{"compound": "La3NiInS7", "space_group": "P63", "method": "r2SCAN meta-GGA", "nearest neighbours (In–S) [Å]": 2.41, "nearest neighbours (Ni–S) [Å]": 2.46, "nearest neighbours (La–S) [Å]": 2.87}
{"compound": "YAt3", "space_group": "C2/m", "method": "r²SCAN+rVV10", "nearest neighbours (Y–At) [Å]": 3.12}
{"compound": "GaNiZr", "space_group": "P-62m, no. 189", "method": "r2SCAN meta-GGA", "nearest neighbours (Ni–Ga) [Å]": 2.47, "nearest neighbours (Zr–Ni) [Å]": 2.70}
{"compound": "double perovskite strontium iron tungstate", "method": "r²SCAN+U", "nearest neighbours (W–O) [Å]": 1.92, "nearest neighbours (Fe–O) [Å]": 2.06, "nearest neighbours (Sr–O) [Å]": 2.54}
{"compound": "In2Cu2O5", "space_group": "Pna2_1, no. 33", "method": "r2SCAN meta-GGA", "nearest neighbours (Cu–O) [Å]": 1.92, "nearest neighbours (In–O) [Å]": 2.13}
{"compound": "Mn2CdBr6", "space_group": "P-31m, no. 162", "method": "r²SCAN+U+rVV10", "nearest neighbours (Mn–Br) [Å]": 2.70, "nearest neighbours (Cd–Br) [Å]": 2.77}
{"compound": "R-phase bismuth ferrite", "method": "r²SCAN+U", "nearest neighbours (Fe–O) [Å]": 1.96, "nearest neighbours (Bi–O) [Å]": 2.28}
{"compound": "Au2Ge", "space_group": "Pbcn, no. 60", "method": "r2SCAN meta-GGA", "nearest neighbours (Au–Ge) [Å]": 2.58}
{"compound": "SnZrSe3S", "space_group": "Pmn2_1, no. 31", "method": "r²SCAN+rVV10", "nearest neighbours (Zr–S) [Å]": 2.54, "nearest neighbours (Sn–S) [Å]": 2.62, "nearest neighbours (Sn–Se) [Å]": 2.67, "nearest neighbours (Zr–Se) [Å]": 2.67}
{"compound": "InCu4Mn", "space_group": "P6_3mc, no. 186", "method": "r2SCAN meta-GGA", "nearest neighbours (Cu–Cu) [Å]": 2.42, "nearest neighbours (Cu–In) [Å]": 2.82, "nearest neighbours (Mn–Cu) [Å]": 2.84}
{"compound": "Ruddlesden-Popper barium orthostannate", "method": "r2SCAN meta-GGA", "nearest neighbours (Sn–O) [Å]": 2.07, "nearest neighbours (Ba–O) [Å]": 2.65}
{"compound": "PuS2Br2", "space_group": "C2/m, no. 12", "method": "r²SCAN+rVV10", "nearest neighbours (S–S) [Å]": 2.04, "nearest neighbours (Pu–S) [Å]": 2.75, "nearest neighbours (Pu–Br) [Å]": 2.86}
{"compound": "AsTeAt", "space_group": "P3m1, no. 156", "method": "r²SCAN+rVV10", "nearest neighbours (As–Te) [Å]": 2.81, "nearest neighbours (As–At) [Å]": 3.11}
{"compound": "V8C7", "space_group": "P4_332, no. 212", "method": "r2SCAN meta-GGA", "nearest neighbours (V–C) [Å]": 1.91}
{"compound": "SrAgP", "space_group": "P63/mmc", "method": "r2SCAN meta-GGA", "nearest neighbours (Ag–P) [Å]": 2.54, "nearest neighbours (Sr–Ag) [Å]": 3.29}
{"compound": "MgSeO3·2H2O", "space_group": "P2_1/c, no. 14", "method": "r2SCAN meta-GGA", "nearest neighbours (H–O) [Å]": 0.97, "nearest neighbours (Se–O) [Å]": 1.69, "nearest neighbours (Mg–O) [Å]": 2.02}
{"compound": "Ni3S4", "space_group": "Fd-3m", "method": "r2SCAN meta-GGA", "nearest neighbours (Ni–S) [Å]": 2.17}
{"compound": "AgVO3·H2O", "space_group": "Pnma, no. 62", "method": "r²SCAN+rVV10", "nearest neighbours (O–H) [Å]": 0.98, "nearest neighbours (V–O) [Å]": 1.63, "nearest neighbours (Ag–O) [Å]": 2.19}
{"compound": "scandium oxybromide (ScOBr)", "space_group": "Pmmn, no. 59", "method": "r²SCAN+rVV10", "nearest neighbours (Sc–O) [Å]": 2.07, "nearest neighbours (Sc–Br) [Å]": 2.65}
{"compound": "NbBi", "space_group": "Pmma", "method": "r²SCAN+rVV10", "nearest neighbours (Nb–Nb) [Å]": 2.81, "nearest neighbours (Nb–Bi) [Å]": 2.88}
{"compound": "VMg6O8", "space_group": "Fm-3m, no. 225", "method": "r²SCAN+U", "nearest neighbours (V–O) [Å]": 1.94, "nearest neighbours (Mg–O) [Å]": 2.10}
{"compound": "ZnBeSi2As4", "space_group": "I-4, no. 82", "method": "r2SCAN meta-GGA", "nearest neighbours (Be–As) [Å]": 2.28, "nearest neighbours (Si–As) [Å]": 2.36, "nearest neighbours (Zn–As) [Å]": 2.42}
{"compound": "Ta3TeIBr6", "space_group": "P3m1, no. 156", "method": "r²SCAN+rVV10", "nearest neighbours (Ta–Br) [Å]": 2.55, "nearest neighbours (Ta–Te) [Å]": 2.71, "nearest neighbours (Ta–I) [Å]": 2.99}
{"compound": "SrRuGe", "space_group": "P4/nmm", "method": "r²SCAN+rVV10", "nearest neighbours (Ru–Ge) [Å]": 2.49, "nearest neighbours (Sr–Ru) [Å]": 3.13}